Computed values

| crystal | space group | functional | result |
|---|---|---|---|
| Br4 Ge1 Na2 | Fmm2, no. 42 | r2SCAN+rVV10 | static k value 9.3 |
| B1 Sc3 Sn1 | Pm3̄m, no. 221 | PBEsol, Reuss's bound at 300 K | Reuss lower bound on the bulk modulus at T = 300 K from GGA-PBEsol 85.8 GPa |